DFT results

| Compound | Space group | Functional | Direction-averaged hole mass m$_{h}$ (harmonic mean) [m0] |
|---|---|---|---|
| LuNaSSe | #109 | DFT (PBEsol) | 0.508 |